Computed values

- Mg2NiGa3 (Cmcm), (010) surface, 4.2 Å film: vdW-DF2 electron work function 4.2 eV
- BaYMnS4 (P2_1/m), Cs incorporated on the Ba sublattice, sublattice concentration 1/4: PET-OMat-S (machine-learned potential) substitution energy 2.3 eV
- Zn2TiO4 (P4322): DFT-HSE06 (remark: doubtful: it includes the strain energy of another functional's geometry) formation enthalpy -2.3 eV/atom [experiment: formation enthalpy = -1649.8 kJ/mol (tetragonal, 298 K)]
- PtTe2 (P-3m1), Ti incorporated on the Pt sublattice, x_Ti = 11.1%: DFT (LDA) electronic density of states near the Fermi level (within about 0.4 eV) 0.414 states/eV per atom
- ZrPd5In4 (P4/mmm): DFT-PBEsol elastic stiffness c33 161.5 GPa, elastic stiffness c44 44.92 GPa, Poisson's ratio from the Hill-averaged bulk and shear moduli 0.386
- WSSe (P-6m2), Nb substituting for W (next to 6 S), 1 in 8: DFT (LDA) (remark: doubtful: it includes the strain energy of another functional's geometry) substitution energy -1.1 eV
- Ga7AlSb8 (Amm2), Zn incorporated on the Ga sublattice (site 3 of 4), sublattice concentration 1/14: DFT-HSE06 (remark: doubtful: it includes the strain energy of another functional's geometry) substitution energy 0.7 eV
- Rb2CoNi2S4 (Fmmm), neutral H interstitial defect, 36-atom host supercell: HISS calculated largest E_g near the Fermi energy 2.725 eV, calculated E_LUMO − E_HOMO 2.725 eV, total spin moment per cell 3 μB, maximum local spin moment 1.062 μB